HSE predicts that substitutional La on the Zn site (La_Zn) in ZnInGaO4 [R3m] (ordered approximant, net defect charge +1 e) (remark: its small supercell probably lowers the symmetry) has a distance between La and its nearest O neighbour of 2.20 Å, a La–O stretching force constant for the nearest O atom of 9.2 eV/Å², a separation of lanthanum from its 2nd nearest neighbouring oxygen atom of 2.24 Å, a radial La–O force constant k_r (2nd closest neighbouring O atom) of 8.7 eV/Å², a 3rd to 4th shortest La–O interatomic distance of 2.26 Å and a La–O stretching force constant for the 3rd to 4th nearest O atoms of 8.2 eV/Å².